DFT results

* t-phase HfO2 (space group P42/nmc) with 6.25 cation% Si, Hf30Si2O64 SQS supercell, one configuration, matched to the polar phase's (111) plane at -3% biaxial strain, own lowest-energy orientation: GGA-PBEsol (remark: not checked against measurements; the tetragonal cell is distorted, and is tetragonal only on average) shortest pseudocubic lattice parameter 5.028 angstrom, intermediate pseudocubic lattice parameter 5.082 angstrom, largest of the three pseudocubic cell lengths 5.218 angstrom
* the gas-phase dissociative ionization e⁻ + Ti(allyl)Cl3 → Ti(allyl)Cl2 + Cl⁺ + 2 e⁻: r2SCAN-D4//ωB97X-D3(BJ) (remark: not checked against measurements) reaction threshold energy from thermochemistry at 0 K 16.72 eV
* amorphous ternary oxide containing indium and zinc in a mole ratio of 1 to 2, O atom (bonded to 2 In and 2 Zn; 3.53 Å from the defect) at interstitial H (charge +1; as a hydroxyl; nearest metals Zn at 2.3 Å, Zn at 2.4 Å, In at 2.4 Å, Zn at 2.4 Å and In at 2.8 Å): HSE06 on r2SCAN geometries (remark: such values missed their lab check; a learned potential made the glass) ¹⁷O quadrupolar coupling constant C_Q 3.29 MHz
* rutile TiO2–SiO2 with (001) superlattice ordering, 3/3 periodicity in cation planes, stress-free lattice of Amm2 symmetry, a ≤ b taken along the ideal rutile axes: LDA (remark: not checked against measurements; undoped rutile TiO2 comes out much too soft) mean polar off-centring of titanium along the a axis 0.113 angstrom, mean polar displacement Δ_Ti along b 0.113 angstrom, average Ti polar off-centering along c 0.000 angstrom